Simulation summary

formula  space group  case  experiment  method  result
RhSbS  P213, no. 198  -  a = 6.027 Å (pyrite type, 298 K, ordered), density = 7.79 g/cm³ (pyrite type, 298 K, ordered, X-ray density)  HSE06  unit-cell parameter a 6.020 angstrom; theoretical density 7.815 g/cm³; ⟨dNN⟩ 2.458 angstrom; shortest nearest-neighbor distance 2.446 angstrom
NbSi7C8  P-4m2, no. 115  neutral vacant Si site (site 3 of 3), 64-atom cell  -  r²SCAN  near-Fermi-level density of states (DOS, window half-width ≈ 0.4 eV) 0.080 states/eV per atom